[PBE] Al2InP2As in Imm2, Cd atom occupying an In lattice site (Cd_In), 1 in 5: substitution energy = 0.78 eV
[vdW-DF-cx] Bi3SbSTe5 in P1, neutral Te vacancy defect (Vac_Te) (site 5 of 5), 30-atom cell, from the pure elements (remark: doubtful: it includes the strain energy of another functional's geometry): formation energy E_f = 1.39 eV
[PBEsol] yttrium gallium oxide (YGaO3) in R32: volume = 12.0 Å3/atom
[PBEsol] InTe, sheet: ionization potential = 5.46 eV